DFT-r2SCAN gives BaThP2 (space group R-3m) (temperature: 300) a c-axis phonon thermal conductivity κ_ph at T = 300 K (Boltzmann transport equation, r²SCAN meta-GGA) of 5.75 W/m-K.
DFT-r2SCAN predicts that CsY2Ag3Te5 (space group Cmcm) (temperature: 300) has a c-axis phonon thermal conductivity κ_ph at T = 300 K (Boltzmann transport equation, r²SCAN meta-GGA) of 0.62 W/m-K.